First-principles data

compound & symmetry & case & theory & Q_Bader(Ag), lowest-energy state [e] & m_Ag, lowest-energy state [Bohr magnetons] & defect-induced volume change upon relaxation, lowest-energy state [Å3] & closest Ag-Ta contact in the lowest-energy structure [Å] & closest Ag-N contact in the lowest-energy structure [Å] \\
\hline
Ta₄N₃ & I4/mmm & Ag interstitial migration, ordered-vacancy NaCl-type structure & r²SCAN & -1.03 & 0 & 17.2 & 2.42 & 3.06 \\